Formula & Case & Functional & Remark & Binding energy E$_b$ of the copper 2p3/2 level with respect to the Fermi energy after calibration to one experimental line [eV] & ΔBE(Cu 2p3/2) vs. the substrate peak [eV] & Cu 2p3/2 initial-state shift vs. the substrate line [eV] & Cu 2p3/2 XPS shift due to final-state effects, measured from the substrate's own peak [eV] \\
\hline
bare Cu(111) surface & surface Cu atom (bonded to 9 Cu, and to Hf of the adsorbate; 0.1 Å below the adsorbate-free surface's top heavy atom) beside the adsorbed product of the step HfCl4 → HfCl3* + Cl*, surface coverage 1.14 nm⁻² & r²SCAN ΔSCF on r²SCAN+rVV10 geometries & its lab check passed, but had no case like this; the product may have lower forms & 933.26 & 0.46 & 0.77 & -0.31 \\